Simulation summary

At the r2SCAN level, NiBO3 [R-3] shows a ⟨γ⟩_Wulff of 0.86 J m⁻², a Wulff shape flatness of 1.44, a crystal elongation from the Wulff construction of 1 and a formation energy of a 5 nm nanoparticle of -1.710 eV/atom.
At the r2SCAN level, Mg2IrGe [P63/mmc] shows a mean atomic volume of 17.3 Å³ per atom.
According to r2SCAN+U, at the ground state's structure, CaY2ZnAl2Hf2O12 [I-42d] has an estimated energy separation from the Ce³⁺ 5d state to the conduction band minimum of 0.61 eV.
According to r2SCAN, antiperovskite PtCu3N has a total magnetic moment per atom of 0.00 Bohr magnetons per atom.
At the r2SCAN level, Sr2Al2Ge3 [C2/m] shows a surface energy γ of the lowest-energy face in its most stable termination of 0.62 J m⁻² and an Al fraction of the lowest-energy surface in top view of 15 %.
According to r2SCAN, V4O [P4/nmm] has a heat of formation of -0.91 eV/atom.
At the r2SCAN+rVV10 level, Al3SbTe3 [Pmn21] shows a ρ_calc of 4.49 g/cc, an E_hull (compound itself excluded from the hull) of 36 meV atom⁻¹ and a cohesive energy (E_coh) of 3.47 eV/atom.
According to r2SCAN, the (110) surface plane of CsVN2 [Fd-3m] has a surface energy of 1.22 J m⁻².